Calculated properties

WC run on AlInSTe2, iodine incorporated on the tellurium sublattice (I_Te) (6-fold site) in a sheet, 25% I finished: electronic density of states near the Fermi level (within about 0.4 eV) = 0.281 states/eV per atom
AM05 run on VTa2Si3C6 (P3m1, #156) finished: electronic density of states near the Fermi level (within about 0.4 eV) = 0.393 states/eV per atom
DFT (PBEsol) run on HfZrMo4 (F-43m) finished: electronic density of states near the Fermi level (within about 0.4 eV) = 0.593 states/eV per atom
DFT (PBEsol) run on LiCoAs (lithium cobalt arsenide) (P4/nmm, #129), neutral interstitial carbon atom (C_i), 24-atom cell finished: electronic density of states near the Fermi level (within about 0.4 eV) = 0.586 states/eV per atom, spin polarisation near the Fermi level = 3.41 %, net spin magnetic moment per cell = 0.650 μ_B, highest spin magnetic moment among all atomic sites = 0.121 μ_B
DFT (PBEsol) run on ScZr4AlN2 (scandium zirconium aluminum nitride) (P-6m2, #187) finished: electronic density of states near the Fermi level (within about 0.4 eV) = 0.685 states/eV per atom
PW91 run on Sn2GeSi (R3m, #160), gallium incorporated on the tin sublattice (Ga_Sn) (next to 1 Si and 3 Sn), 1 in 14 finished: electronic density of states near the Fermi level (within about 0.4 eV) = 0.202 states/eV per atom
DFT (r2SCAN) run on VWN2 (vanadium tungsten nitride) (Imm2, #44), nickel incorporated on the vanadium sublattice (Ni_V), 1 in 8 finished: electronic density of states near the Fermi level (within about 0.4 eV) = 0.395 states/eV per atom
DFT (PBEsol) run on SnSi3Ge4 (P3m1), Al substituting for Sn, 1 in 4 finished: electronic density of states near the Fermi level (within about 0.4 eV) = 0.090 states/eV per atom
DFT (PBEsol) run on MnP-type palladium monogermanide, neutral missing germanium atom (v_Ge), 32-atom cell finished: electronic density of states near the Fermi level (within about 0.4 eV) = 0.296 states/eV per atom
rVV10 run on ThNiIn intermetallic (P-62m, #189), platinum incorporated on the nickel sublattice (Pt_Ni) (next to 3 In and 6 Th), 11.1% Pt finished: electronic density of states near the Fermi level (within about 0.4 eV) = 0.642 states/eV per atom
GFN1-xTB (tight binding) run on NbMoS2Se2 (P-6m2, #187), phosphorus incorporated on the selenium sublattice (P_Se), 1 in 8 finished: electronic density of states near the Fermi level (within about 0.4 eV) = 0.624 states/eV per atom
DFT (PBE) run on HfTiC2 (hafnium titanium carbide) (R-3m, #166), neutral missing carbon atom (v_C), 28-atom cell finished: electronic density of states near the Fermi level (within about 0.4 eV) = 0.206 states/eV per atom
DFT (PBE) run on RhCo (P-6m2), Ni substituting for Co, under +2% of biaxial strain in the (0001) plane, 12.5% Ni finished: electronic density of states near the Fermi level (within about 0.4 eV) = 1.237 states/eV per atom, spin polarisation near the Fermi level = -13.74 %, net spin magnetic moment per cell = 18.86 μ_B, highest spin magnetic moment among all atomic sites = 1.930 μ_B
DFT (PBEsol) run on PbGe7 (lead germanide) (P3m1, #156), indium incorporated on the germanium sublattice (In_Ge) (site 1 of 7), 1 in 28 finished: electronic density of states near the Fermi level (within about 0.4 eV) = 0.137 states/eV per atom
revTPSS run on Ag2Cu2Al intermetallic (R3m, #160), silicon incorporated on the aluminum sublattice (Si_Al), 25% Si finished: electronic density of states near the Fermi level (within about 0.4 eV) = 0.285 states/eV per atom
DFT (LDA) run on δ′-dititanium nitride, carbon incorporated on the nitrogen sublattice (C_N), 10% C finished: electronic density of states near the Fermi level (within about 0.4 eV) = 0.463 states/eV per atom